Computed values

| Crystal | Space group | System | Functional | E_vac − E_CBM [eV] |
|---|---|---|---|---|
| H1 La2 Li1 O3(011) | No. 71 | top layer O, then La, from the bulk band edges | DFT (r2SCAN) | 1.96 |